Simulation summary

compound & system & method & remark & result \\
\hline
silver substituted on the Cu sublattice at the symmetric (101)[010] tilt grain boundary in θ-CuAl$_{2}$ & solute concentration per unit boundary area: 1.08 nm⁻² & PBEsol + Landauer transport & the same calculation in r2SCAN missed its lab check on pure metals' clean boundaries; a lower structure of the clean boundary exists; may not be converged & solute contribution to the specific grain boundary resistance -0.012 fΩ m²; area-specific resistance 0.625 fΩ m²; average electron reflection coefficient 38.7 %; specific Landauer conductance (per unit area) 0.6195 ×10¹⁵ S/m² \\
gaseous Zr(C9H20N3)2Cl2 (C9H20N3 has SMILES CCN=C([N-]C(C)(C)C)N(C)C) & from the crystal with space group P21/c, 4 formula units per primitive cell, an ordered model of a disordered crystal & rev-vdW-DF2 & - & net dipole moment 7.44 D; average Zr-Cl bond distance 2.433 Å; average Zr-N bond distance 2.235 Å \\
O-vacancy defect near the interface of an amorphous Al$_{2}$O$_{3}$ film on amorphous InGa$_{3}$Zn$_{2}$O$_{8}$ & 4.9 Å into the amorphous InGa3Zn2O8 from interface 1, total charge +2, reaction: H in the O vacancy + H on a nearby anion → the vacancy + H2 & r2SCAN + transition-state theory with a kT/h prefactor & one path at one site in one model; not checked against measurements & log10 k$_{f}$ (k$_{f}$ in s⁻¹, ZPE-corrected) at 125 °C 1.6; log10 k$_{f}$ (k$_{f}$ in s⁻¹, ZPE-corrected) at 400 °C 6.5 \\
amorphous Al$_{2}$O$_{3}$ surface with an OH density of 7.2 nm⁻² & reaction [C4H12NSi]* + Mo(CO)6 → [C4H12NSi]Mo(CO)5* + CO at a full inhibitor layer of bis(dimethylamino)dimethylsilane (bound by SiMe2(NMe2)2 + H* → SiC4H12N* + C2H7N; 1.8 per nm²), less one molecule per cell,, A = 1.11 nm², P = 10 Pa & transition-state theory on rev-vdW-DF2//r2SCAN+rVV10 & not checked against measurements; one patch of a glass that a learned potential made; the slab has a lower form; with estimated vibrations & decadic logarithm of the rate coefficient in s⁻¹ for reaction out of the adsorbed state at 250 °C -3.5 \\